Calculated properties

Y<sub>5</sub>Rh<sub>2</sub>Pt in Fmmm, #69, neutral Pt on the Rh site (Pt<sub>Rh</sub>), 32 atoms per supercell | rev-vdW-DF2 | near-Fermi-level density of states (DOS, window half-width ≈ 0.4 eV): 0.856 states/eV per atom
La2Ag3CuAl4 in P-4m2, Ga substituting for Al (site 2 of 3), 5% Ga | PBEsol | near-Fermi-level density of states (DOS, window half-width ≈ 0.4 eV): 0.642 states/eV per atom